First-principles data

| compound | space group | system | method | remark | result |
|---|---|---|---|---|---|
| Zn$_{5}$S$_{4}$Se | R3m | uniaxial strain ∥ [11-20]: -2.25%, transverse dimensions constant | PBE+D3(BJ) | - | directionally averaged hole effective mass (harmonic mean) 0.413 m_0 |
| GaAl3O6 | R3 | +1% uniaxial strain along [0001] | DFT (PBEsol) | doubtful | directionally averaged hole effective mass (harmonic mean) 1.784 m_0 |
| K$_{2}$Sn$_{2}$AsSb | P3m1 | [1-100] axis strained uniaxially by +2% | DFT (PBE) | doubtful: the gap is so narrow that the bands may be inverted | directionally averaged hole effective mass (harmonic mean) 0.313 m_0 |
| RbGaSiO4 | P63 | on the lattice of RbAlSiO4 | DFT (PBE) | doubtful | directionally averaged hole effective mass (harmonic mean) 2.696 m_0 |
| Ba$_{3}$HfTi$_{2}$O$_{9}$ | Pmm2 | +0.8% (001) biaxial strain | LAK | doubtful | directionally averaged hole effective mass (harmonic mean) 1.328 m_0 |
| elpasolite Cs$_{2}$LiLaI$_{6}$ | - | - | DFT (PBEsol) | - | directionally averaged hole effective mass (harmonic mean) 1.045 m_0 |
| Zn5Se3Te2 | Imm2 | +1% uniaxial strain along [001] | PBE+D3(BJ) | - | directionally averaged hole effective mass (harmonic mean) 0.385 m_0; strain energy 0.331 meV/atom; longitudinal stress in uniaxial tension (+) or compression (−) 0.419 GPa |
| theta-alumina | - | [001] axis strained uniaxially by -2% | DFT (PBE) | - | directionally averaged hole effective mass (harmonic mean) 4.000 m_0; strain energy 3.393 meV/atom; longitudinal stress in uniaxial tension (+) or compression (−) -5.590 GPa |
| SMoO$_{6}$ | P42$_{1}$2 | - | DFT (PBEsol) | doubtful: the gap is so narrow that the bands may be inverted | directionally averaged hole effective mass (harmonic mean) 0.435 m_0 |
| BiScAl$_{2}$O$_{6}$ | I-42m | pressure: 4 GPa | DFT (PBEsol) | - | directionally averaged hole effective mass (harmonic mean) 0.974 m_0 |
| MgSO$_{4}$ (magnesium sulfate) | Cmcm | -1% (001) biaxial strain | DFT (r2SCAN) | doubtful | directionally averaged hole effective mass (harmonic mean) 2.047 m_0 |
| ScNbO$_{4}$ (scandium niobate) | I-4m2 | - | DFT (PBEsol) | - | directionally averaged hole effective mass (harmonic mean) 2.318 m_0 |